GGA-PBE gives BiRuSr₂O₆ [P4/mmm, no. 123] an average volume per atom of 14.8 Å3/atom.
SCAN gives HfBa₄O₆ [R3̄c, no. 167] (-0.5% biaxial strain in the (0001) plane) a calculated minimum direct band gap of 3.458 eV.